First-principles data

SnGeSi₁₀ (Cm, No. 8), +1.5% shear strain between [001] and [010]; GFN1-xTB (tight binding); energy relative to the unstrained cell 0.665 meV/atom; shear stress 0.626 GPa
perovskite BaSnO₃, -1.2% biaxial strain in the (110) plane; GGA-PBEsol; energy relative to the unstrained cell 4.316 meV/atom; mean in-plane stress, positive in tension -3.938 GPa
ordered Ba₀.₅Sr₀.₅Hf₀.₅Ti₀.₅O₃ (F4̄3m, No. 216), -1.5% biaxial strain in the (001) plane; WC; energy relative to the unstrained cell 7.806 meV/atom; mean in-plane stress, positive in tension -6.268 GPa
GeSi₂ (P3m1, No. 156), -2.4% biaxial strain in the (11-20) plane; revPBE; energy relative to the unstrained cell 14.67 meV/atom; mean in-plane stress, positive in tension -4.560 GPa
NaBaZrBiO₆ (F4̄3m, No. 216), +2.4% biaxial strain in the (001) plane, other dimensions held; PET-MAD-S 1.6+D3(BJ) (machine-learned potential); energy relative to the unstrained cell 18.01 meV/atom; mean in-plane stress, positive in tension 7.884 GPa
ordered In₀.₂₅Ga₀.₇₅Sb (Pmm2, No. 25), +1.8% shear strain between [001] and [100]; PET-OMAD-S (machine-learned potential); energy relative to the unstrained cell 0.976 meV/atom; shear stress 0.578 GPa
HfTi₅N₆ (P1̄, No. 2), +2.4% biaxial strain in the (100) plane, other dimensions held; GFN1-xTB (tight binding); energy relative to the unstrained cell 18.39 meV/atom; mean in-plane stress, positive in tension 10.76 GPa
KCdSb (P4/nmm), -1.5% uniaxial strain along [110]; SevenNet-0+D3(BJ) (machine-learned potential); energy relative to the unstrained cell 0.444 meV/atom; uniaxial stress, positive in tension -0.310 GPa
rutile GeO₂ (P4₂/mnm, No. 136), +3% biaxial strain in the (001) plane, other dimensions held; PET-OMAD-S (machine-learned potential); energy relative to the unstrained cell 21.15 meV/atom; mean in-plane stress, positive in tension 10.68 GPa
SnGe2SiO8 (P2/m), +0.5% biaxial strain in the (001) plane; rigid-ion Morse (force field); energy relative to the unstrained cell 0.670 meV/atom; mean in-plane stress, positive in tension 2.203 GPa
O3-NaScO₂ (R3̄m, No. 166), +1.5% biaxial strain in the (0001) plane; rev-vdW-DF2; energy relative to the unstrained cell 5.119 meV/atom; mean in-plane stress, positive in tension 4.576 GPa
SnPb₄SSe₄ (I4mm, No. 107), -0.5% uniaxial strain along [100]; rev-vdW-DF2; energy relative to the unstrained cell 0.125 meV/atom; uniaxial stress, positive in tension -0.234 GPa
ZrTa₂N₃ (C2/m, No. 12), +0.75% uniaxial strain along [001]; PET-OMat-S (machine-learned potential); energy relative to the unstrained cell 0.320 meV/atom; uniaxial stress, positive in tension 1.210 GPa
W3Se5S, sheet, +0.5% biaxial strain in its plane; GGA-PBE; energy relative to the unstrained cell 0.745 meV/atom; mean in-plane stress, positive in tension 0.741 N/m
ordered W₀.₅Mo₀.₅S₂, 2D sheet, +2.25% biaxial strain in its plane; GFN1-xTB (tight binding); energy relative to the unstrained cell 11.28 meV/atom; mean in-plane stress, positive in tension 2.540 N/m
ordered Sn₀.₂₅Ge₀.₂₅Si₀.₅O₂ (C2, No. 5), +3% biaxial strain in the (001) plane, other dimensions held; PET-MAD-S 1.6 (machine-learned potential); energy relative to the unstrained cell 3.274 meV/atom; mean in-plane stress, positive in tension 1.100 GPa
ordered Hf₀.₇₅Zr₀.₂₅O₂ (Amm2, No. 38), +1% uniaxial strain along [001]; MACE-MPA-0 (machine-learned potential); energy relative to the unstrained cell 0.879 meV/atom; uniaxial stress, positive in tension 2.415 GPa
ordered Sc₀.₅Ga₀.₂₅Al₀.₂₅N (P3m1, No. 156), -3% biaxial strain in the (0001) plane, other dimensions held; PET-OMAD-S+D3(BJ) (machine-learned potential); energy relative to the unstrained cell 28.44 meV/atom; mean in-plane stress, positive in tension -13.20 GPa
defect chalcopyrite CdAl₂Se₄ (I4̄, No. 82), +0.8% biaxial strain in the (001) plane; SevenNet-0 (machine-learned potential); energy relative to the unstrained cell 0.398 meV/atom; mean in-plane stress, positive in tension 0.286 GPa
cubic BaTiO3 (Pm-3m), +0.75% shear strain between [110] and [001]; PBE+U; energy relative to the unstrained cell 0.274 meV/atom; shear stress 0.876 GPa
ordered Al₀.₇₅In₀.₂₅ (Pm3̄m, No. 221), -1.5% biaxial strain in the (111) plane; MACE-MPA-0 (machine-learned potential); energy relative to the unstrained cell 1.976 meV/atom; mean in-plane stress, positive in tension -1.211 GPa
PtNi₃Ge₂Si₂ (Pm, No. 6), +0.75% biaxial strain in the (001) plane; SevenNet-l3i5 (machine-learned potential); energy relative to the unstrained cell 0.703 meV/atom; mean in-plane stress, positive in tension 1.089 GPa
AlInGa2O6 (P-3m1), -0.75% biaxial strain in the (10-10) plane; GGA-PBE; energy relative to the unstrained cell 1.016 meV/atom; mean in-plane stress, positive in tension -1.812 GPa
ordered Sn₀.₅Ge₀.₂₅Si₀.₂₅ (C2/m, No. 12), +3% biaxial strain in the (100) plane; DFT-LDA; energy relative to the unstrained cell 18.94 meV/atom; mean in-plane stress, positive in tension 3.649 GPa